First-principles data

GaBSi4P2 (space group I-4) by r2SCAN+D3(BJ) => energy of mixing ΔE_mix (reference states: BSi2P and GaSi2P, both in space group I-42d) 64.42 meV atom⁻¹